{"formula": "K2CuO9H13", "sg": "P-1", "xc": "a learned potential, on a structure that the potential relaxed and DFT didn't", "MLIP-relaxed volume (no DFT relaxation) [Å^3/atom]": 10.64, "energy of formation ΔEf from a machine-learned interatomic potential at the geometry optimized with that potential rather than DFT [eV atom⁻¹]": -1.149, "ML-potential decomposition energy (negative if stable, structure relaxed by the potential and not by DFT) [meV atom⁻¹]": 45}
{"formula": "CsLiFeCrV2O9", "sg": "P21/m", "xc": "a learned potential, on a structure that the potential relaxed and DFT didn't", "MLIP-relaxed volume (no DFT relaxation) [Å^3/atom]": 14.59, "energy of formation ΔEf from a machine-learned interatomic potential at the geometry optimized with that potential rather than DFT [eV atom⁻¹]": -2.285, "ML-potential decomposition energy (negative if stable, structure relaxed by the potential and not by DFT) [meV atom⁻¹]": 47}
{"formula": "Ca2C3", "sg": "C2/m", "xc": "a learned potential, on a structure that the potential relaxed and DFT didn't", "MLIP-relaxed volume (no DFT relaxation) [Å^3/atom]": 14.47, "energy of formation ΔEf from a machine-learned interatomic potential at the geometry optimized with that potential rather than DFT [eV atom⁻¹]": -0.238, "ML-potential decomposition energy (negative if stable, structure relaxed by the potential and not by DFT) [meV atom⁻¹]": -70}
{"formula": "Mg2Fe7Zn3Al8", "sg": "P4/mmm", "xc": "a learned potential, on a structure that the potential relaxed and DFT didn't", "MLIP-relaxed volume (no DFT relaxation) [Å^3/atom]": 13.21, "energy of formation ΔEf from a machine-learned interatomic potential at the geometry optimized with that potential rather than DFT [eV atom⁻¹]": -0.174, "ML-potential decomposition energy (negative if stable, structure relaxed by the potential and not by DFT) [meV atom⁻¹]": 52}
{"formula": "HgMnGeO4", "sg": "Pnma", "xc": "a learned potential, on a structure that the potential relaxed and DFT didn't", "MLIP-relaxed volume (no DFT relaxation) [Å^3/atom]": 12.38, "energy of formation ΔEf from a machine-learned interatomic potential at the geometry optimized with that potential rather than DFT [eV atom⁻¹]": -1.596, "ML-potential decomposition energy (negative if stable, structure relaxed by the potential and not by DFT) [meV atom⁻¹]": 49}
{"formula": "TaIrCu", "sg": "Pnma", "xc": "a learned potential, on a structure that the potential relaxed and DFT didn't", "MLIP-relaxed volume (no DFT relaxation) [Å^3/atom]": 14.70, "energy of formation ΔEf from a machine-learned interatomic potential at the geometry optimized with that potential rather than DFT [eV atom⁻¹]": -0.324, "ML-potential decomposition energy (negative if stable, structure relaxed by the potential and not by DFT) [meV atom⁻¹]": 88}
{"formula": "Lu2TeO6", "sg": "P2/c", "xc": "a learned potential, on a structure that the potential relaxed and DFT didn't", "MLIP-relaxed volume (no DFT relaxation) [Å^3/atom]": 11.95, "energy of formation ΔEf from a machine-learned interatomic potential at the geometry optimized with that potential rather than DFT [eV atom⁻¹]": -2.859, "ML-potential decomposition energy (negative if stable, structure relaxed by the potential and not by DFT) [meV atom⁻¹]": 18}
{"formula": "HfOH2", "sg": "Pmmn", "xc": "a learned potential, on a structure that the potential relaxed and DFT didn't", "MLIP-relaxed volume (no DFT relaxation) [Å^3/atom]": 7.78, "energy of formation ΔEf from a machine-learned interatomic potential at the geometry optimized with that potential rather than DFT [eV atom⁻¹]": -1.661, "ML-potential decomposition energy (negative if stable, structure relaxed by the potential and not by DFT) [meV atom⁻¹]": 6}